Computed values

DFT-r2SCAN gives Ag₂Ca (space group C2/m) a DOS within ~0.4 eV of E_F of 0.369 states/eV per atom. DFT-HSE06 predicts that Ir₂NbZr₂ (space group Immm) (same cell size and shape as Zr₂NbCo₂) has a DOS within ~0.2 eV of E_F of 0.583 states/eV per atom. DFT-PBEsol predicts that TaTiW₆ (space group P4/mmm) has an electron-phonon resistivity at 300 K of 4.5 μΩ-cm. DFT (LDA) gives CdPb₂SSe₂ (space group Cmc2₁) (remark: doubtful) a harmonic average of the effective mass of holes over crystal directions of 0.336 m_e. DD-PBE0 gives MgBeGe2P4 (space group I-4) (on the lattice of MgBeSi2P4) a computed band-gap energy of 1.73 eV. WC gives VPt (space group P4/mmm) (+2% biaxial strain in the (001) plane) a DOS within ~0.2 eV of E_F of 0.820 states/eV per atom, a Fermi-surface average of v_F of 3.927 10⁵ m/s, a strain energy of 16.86 meV per atom and a mean in-plane stress σ_∥ (positive = tensile) of 8.492 GPa. DFT-r2SCAN gives Sc₂Se (space group P4/nmm) (remark: without LO-TO splitting) a highest phonon wavenumber at q = 0 (without LO–TO splitting) of 247 cm^-1. MACE-MPA-0+D3(BJ) (machine-learned potential) predicts that ordered YOI₀.₅Br₀.₅ (space group C2/m) has a Voigt–Reuss–Hill shear modulus of 15.57 GPa, a polycrystalline Young's modulus (Hill) of 40.22 GPa, a maximum zone-centre vibrational frequency of the computational cell of 480.8 cm^-1, a formation energy referenced to the R-3m phases of YOBr and YOI of -5.121 meV per atom and a Poisson's ratio (Voigt–Reuss–Hill average) of 0.291. DFT-r2SCAN predicts that K3Ag3Sb2 (space group R-3m) has a volume of 31.1 A^3/atom. MACE-MPA-0 (machine-learned potential) predicts that AlMo₃V₆Zn₂ (space group Immm) has a heat of formation of -0.03 eV per atom. PET-MAD-S 1.6 (machine-learned potential) gives AgPdSn2 (space group P4/mmm) an elastic stiffness coefficient c11 of 80.05 GPa, an elastic stiffness coefficient c12 of 47.58 GPa, an elastic stiffness coefficient c13 of 65.84 GPa, an elastic stiffness coefficient c33 of 92.05 GPa and an elastic stiffness coefficient c44 of -13.83 GPa. DFT-PBEsol predicts that AlF₆Ir (space group R-3) has a bulk modulus K of 49 GPa.